Computed values

r2SCAN run on Fr5CuO2Te [P4/mmm] finished: r²SCAN energy gap without spin-orbit interaction = 0.56 eV
r2SCAN run on LaFeAs2 [Pmma] finished: shear modulus G = 44.5 GPa, modulus of elasticity in tension = 114 GPa, Poisson's ratio σ = 0.28, density = 6.76 g/cm^3, B = 84.7 GPa, universal anisotropy factor AU = 0.11
r2SCAN run on Cs2RbKF4 [P2/m] finished: occupation n_2p per F atom = 5.8, fluorine 2p band centre (filled states only, valence band top at zero) = -0.44 eV
r2SCAN run on Sc3AsS [Pnma] finished: calculated energy gap = 0.00 eV
r2SCAN+rVV10 run on La4GeAs2Te [P2/m] finished: ε2^inter(0.5 eV) = 26, ε2^inter(0.75 eV) = 16, ε2^inter(1 eV) = 12, ε2^inter(1.25 eV) = 9.5, ε2^inter(1.5 eV) = 8.8, ε2^inter(2 eV) = 7.6
r2SCAN+rVV10 run on hafnium trisulfide [Cmcm] finished: hole density-of-states effective mass = 1.3 m_0, effective density of states at the valence band edge at 300 K = 3.8e+19 cm⁻³, energy separation ΔE to the next valence band = 0.17 eV
r2SCAN run on Y2IrPtAl4 [Amm2] finished: second-order elastic constant C11 = 156 GPa, second-order elastic constant C12 = 97.8 GPa, second-order elastic constant C13 = 53.3 GPa, second-order elastic constant C22 = 198 GPa, second-order elastic constant C23 = 72.6 GPa, second-order elastic constant C33 = 144 GPa
r2SCAN+rVV10 run on Tl4CePm3S8 [R-3m] finished: ΔHf = -1.69 eV/atom